{"formula": "commensurately grown Si0.5Ge0.5 on the (001) surface of silicon", "case": "Ge atom (bonded to 2 Si at 2.42 Å and 1 Ge at 2.52 Å; 2.1 Å from the defect's centre; 0.8 Å into the Si0.5Ge0.5 from the interface) at a Ge vacancy (charge -1; spin moment 1 μB; 2.1 Å into the Si0.5Ge0.5 from the interface) in a stack", "xc": "PBEsol ΔSCF on HSE06 geometries", "remark": "atoms' shifts narrowly missed their lab check; one small model of the interface; the mean of any spin-split line", "ΔE_B(Ge 2p) relative to the same atom in the defect-free system [eV]": -0.75}
{"formula": "Ge", "case": "iridium at a substitutional site, at the measured lattice, charge -1, atom: Ge with 1 Ir at 2.35 Å and 3 Ge at 2.44 to 2.49 Å, 2.3 Å from the defect", "xc": "HSE06 ΔSCF on r2SCAN geometries", "remark": "such values missed their lab check; the ground state's spin is unsure; one k-point can split like atoms by about 0.3 eV", "Ge 2p core-level shift relative to the perfect crystal [eV]": -0.40}